First-principles data

formula & space group & theory & result \\
\hline
YZn2Al3 & C2/m & r²SCAN & electrons per atom (filled shells, Y 4d) 2.6; band centre from the Fermi level (filled shells, Y 4d) -2.31 eV; electrons per atom (filled shells, Zn 3d) 9.9; band centre from the Fermi level (filled shells, Zn 3d) -7.83 eV; electrons per atom (filled shells, Al 3p) 2.5; band centre from the Fermi level (filled shells, Al 3p) -3.70 eV \\
Cr$_{6}$P$_{4}$U & P-6m2, No. 187 & r²SCAN & electrons per atom (filled shells, U 6d) 2.9; electrons per atom (filled shells, U 5f) 3.0; band centre from the Fermi level (filled shells, U 5f) -0.68 eV; electrons per atom (filled shells, Cr 3d) 5.2; band centre from the Fermi level (filled shells, Cr 3d) -2.29 eV; electrons per atom (filled shells, P 3p) 3.6 \\